First-principles data

At the DFT-r2SCAN level, Mg₂Zr (Cmcm) shows a Zr 4d contribution to N(EF) in states per eV per Zr atom of 1.23.
According to DFT-r2SCAN, Ni₁₂GaSn₃ (P4/mmm) has a Ni 3d contribution to N(EF) in states per eV per Ni atom of 0.61, a Ga 4s contribution to N(EF) in states per eV per Ga atom of 0.035, a Ga 4p contribution to N(EF) in states per eV per Ga atom of 0.11, a Sn 5s contribution to N(EF) in states per eV per Sn atom of 0.057 and a Sn 5p contribution to N(EF) in states per eV per Sn atom of 0.092.
At the DFT-r2SCAN level, Ca2Au3ZnSn4 (P-4m2) shows a Ca 3d contribution to N(EF) in states per eV per Ca atom of 0.19, an Au 5d contribution to N(EF) in states per eV per Au atom of 0.081, a Zn 3d contribution to N(EF) in states per eV per Zn atom of 0.010, a Sn 5s contribution to N(EF) in states per eV per Sn atom of 0.045 and a Sn 5p contribution to N(EF) in states per eV per Sn atom of 0.39.
At the DFT-r2SCAN level, LaZrCu (Cmcm) shows a La 5d contribution to N(EF) in states per eV per La atom of 1.00, a La 4f contribution to N(EF) in states per eV per La atom of 0.11, a Zr 4d contribution to N(EF) in states per eV per Zr atom of 1.02 and a Cu 3d contribution to N(EF) in states per eV per Cu atom of 0.12.
At the DFT-r2SCAN level, Sc₈Ag₂Sn (C2/m) shows a Sc 3d contribution to N(EF) in states per eV per Sc atom of 0.69, an Ag 4d contribution to N(EF) in states per eV per Ag atom of 0.046, a Sn 5s contribution to N(EF) in states per eV per Sn atom of 0.011 and a Sn 5p contribution to N(EF) in states per eV per Sn atom of 0.15.
According to DFT-r2SCAN, BaLaNi₁₀ (Pmmm) has a Ba 5d contribution to N(EF) in states per eV per Ba atom of 0.18, a La 5d contribution to N(EF) in states per eV per La atom of 0.21, a La 4f contribution to N(EF) in states per eV per La atom of 0.043 and a Ni 3d contribution to N(EF) in states per eV per Ni atom of 0.69.
At the DFT-r2SCAN level, CrNi₂Ru (Pmmn) shows a Cr 3d contribution to N(EF) in states per eV per Cr atom of 0.73, a Ni 3d contribution to N(EF) in states per eV per Ni atom of 1.03 and a Ru 4d contribution to N(EF) in states per eV per Ru atom of 0.99.
According to DFT-r2SCAN, URh₆Si₄ (P6̄m2) has a U 6d contribution to N(EF) in states per eV per U atom of 0.29, a U 5f contribution to N(EF) in states per eV per U atom of 0.68, a Rh 4d contribution to N(EF) in states per eV per Rh atom of 0.30 and a Si 3p contribution to N(EF) in states per eV per Si atom of 0.13.
At the DFT-r2SCAN level, Y₂Zn₂Ga₃ (Cmcm) shows an Y 4d contribution to N(EF) in states per eV per Y atom of 0.57, a Zn 3d contribution to N(EF) in states per eV per Zn atom of 0.008, a Ga 4s contribution to N(EF) in states per eV per Ga atom of 0.012 and a Ga 4p contribution to N(EF) in states per eV per Ga atom of 0.18.
At the DFT-r2SCAN level, CaY₆S₈ (Fm3̄m) shows a Ca 3d contribution to N(EF) in states per eV per Ca atom of 0.077, an Y 4d contribution to N(EF) in states per eV per Y atom of 0.53 and a S 3p contribution to N(EF) in states per eV per S atom of 0.054.
At the r2SCAN+U level, Sr6Ca2CoFe7O24 (Cmm2) shows a Sr 4d contribution to N(EF) in states per eV per Sr atom of 0.002, a Ca 3d contribution to N(EF) in states per eV per Ca atom of 0.001, a Co 3d contribution to N(EF) in states per eV per Co atom of 0.10, a Fe 3d contribution to N(EF) in states per eV per Fe atom of 0.11 and an O 2p contribution to N(EF) in states per eV per O atom of 0.12.
At the DFT-r2SCAN level, Sc₂ZnGa₂ (P4/mbm) shows a Sc 3d contribution to N(EF) in states per eV per Sc atom of 0.68, a Zn 3d contribution to N(EF) in states per eV per Zn atom of 0.015, a Ga 4s contribution to N(EF) in states per eV per Ga atom of 0.025 and a Ga 4p contribution to N(EF) in states per eV per Ga atom of 0.26.
At the DFT-r2SCAN level, CaRh₂Zn₃ (P6/mmm) shows a Ca 3d contribution to N(EF) in states per eV per Ca atom of 0.19, a Rh 4d contribution to N(EF) in states per eV per Rh atom of 0.30 and a Zn 3d contribution to N(EF) in states per eV per Zn atom of 0.008.
At the r2SCAN+rVV10 level, LaY₆Se₈ (Fm3̄m) shows a La 5d contribution to N(EF) in states per eV per La atom of 0.73, a La 4f contribution to N(EF) in states per eV per La atom of 0.076, an Y 4d contribution to N(EF) in states per eV per Y atom of 0.57 and a Se 4p contribution to N(EF) in states per eV per Se atom of 0.067.
According to DFT-r2SCAN, NbRhIrZn (F4̄3m) has a Nb 4d contribution to N(EF) in states per eV per Nb atom of 0.77, a Rh 4d contribution to N(EF) in states per eV per Rh atom of 0.87, an Ir 5d contribution to N(EF) in states per eV per Ir atom of 0.58 and a Zn 3d contribution to N(EF) in states per eV per Zn atom of 0.007.
At the DFT-r2SCAN level, Sr₂Ir₄GaGe₃ (P4̄m2) shows a Sr 4d contribution to N(EF) in states per eV per Sr atom of 0.30, an Ir 5d contribution to N(EF) in states per eV per Ir atom of 0.38, a Ga 4s contribution to N(EF) in states per eV per Ga atom of 0.070, a Ga 4p contribution to N(EF) in states per eV per Ga atom of 0.34, a Ge 4s contribution to N(EF) in states per eV per Ge atom of 0.061 and a Ge 4p contribution to N(EF) in states per eV per Ge atom of 0.27.
According to r2SCAN+rVV10, BaPtAgBi₂ (P4/nmm) has a Ba 5d contribution to N(EF) in states per eV per Ba atom of 0.21, a Pt 5d contribution to N(EF) in states per eV per Pt atom of 0.24, an Ag 4d contribution to N(EF) in states per eV per Ag atom of 0.047, a Bi 6s contribution to N(EF) in states per eV per Bi atom of 0.021 and a Bi 6p contribution to N(EF) in states per eV per Bi atom of 0.35.
At the DFT-r2SCAN level, 6H-Ba₃SmIr₂O₉ shows a Ba 5d contribution to N(EF) in states per eV per Ba atom of 0.045, a Sm 5d contribution to N(EF) in states per eV per Sm atom of 0.020, an Ir 5d contribution to N(EF) in states per eV per Ir atom of 1.03 and an O 2p contribution to N(EF) in states per eV per O atom of 0.21.
According to DFT-r2SCAN, La₄Sn₂P (C2/m) has a La 5d contribution to N(EF) in states per eV per La atom of 0.90, a La 4f contribution to N(EF) in states per eV per La atom of 0.068, a Sn 5s contribution to N(EF) in states per eV per Sn atom of 0.013, a Sn 5p contribution to N(EF) in states per eV per Sn atom of 0.18 and a P 3p contribution to N(EF) in states per eV per P atom of 0.096.
At the DFT-r2SCAN level, La₂MnNi₂ (Immm) shows a La 5d contribution to N(EF) in states per eV per La atom of 0.83, a La 4f contribution to N(EF) in states per eV per La atom of 0.088, a Mn 3d contribution to N(EF) in states per eV per Mn atom of 0.42 and a Ni 3d contribution to N(EF) in states per eV per Ni atom of 0.49.
According to DFT-r2SCAN, Co7Ni2 (P-31m) has a Co 3d contribution to N(EF) in states per eV per Co atom of 0.78 and a Ni 3d contribution to N(EF) in states per eV per Ni atom of 0.84.
According to r2SCAN+rVV10, tungsten diselenide (C2/m) has a W 5d contribution to N(EF) in states per eV per W atom of 0.19 and a Se 4p contribution to N(EF) in states per eV per Se atom of 0.086.
According to DFT-r2SCAN, Sr₃Ni₄Zn₄ (I4̄3m) has a Sr 4d contribution to N(EF) in states per eV per Sr atom of 0.78, a Ni 3d contribution to N(EF) in states per eV per Ni atom of 0.82 and a Zn 3d contribution to N(EF) in states per eV per Zn atom of 0.014.
According to DFT-r2SCAN, Ni₂RhCu₃ (P2₁/m) has a Ni 3d contribution to N(EF) in states per eV per Ni atom of 1.29, a Rh 4d contribution to N(EF) in states per eV per Rh atom of 1.10 and a Cu 3d contribution to N(EF) in states per eV per Cu atom of 0.19.